| Crystal | System | Functional | Wiberg bond order from Hf to the ligand's alcohol O | WBI of the Hf–O bond to the ligand's carboxyl group | min. Hf–O(hydroxo) Wiberg bond order (WBO) | Highest Wiberg bond index (WBI) between Hf and a hydroxide ligand | Hf–O(H2O) WBI |
|---|---|---|---|---|---|---|---|
| Hf(C4H3O6)(OH)3(H2O)²⁻ ion in water solution | distorted octahedral, singlet, ligand bound by 1 alcohol O and 1 carboxyl O, protonated at alcohol O; ligand, in any protonation state: L-tartrate | ωB97M-V/SMD//B3LYP-D4 with no outer waters | 0.68 | 0.39 | 0.70 | 0.79 | 0.31 |